Computed values

formula & case & theory & remark & result \\
\hline
bare Co(0001) surface & C atom (bonded to H, O and 2 C) of intact adsorbed iPrOH, surface coverage 1.19 nm⁻² & PBEsol ΔSCF on r2SCAN+rVV10 geometries & - & C 1s BE (vs. E$_{F}$, one-point calibration to experiment) 286.31 eV \\
polar orthorhombic (Pca21) HfO2 with Ba on 9.38% of the cation sites and compensating vacancies on 4.69% of the O sites & stress-free, one quasi-random Hf29Ba3O61 cell, uniform polarization reversal with oxygen crossing the cation planes, through Pbcm & HSE06 on r2SCAN+rVV10 geometries & a more distorted form of the stress-free polar phase is lower; includes an atom's hop to another site & theoretical energy band gap (at the transition state) 4.89 eV \\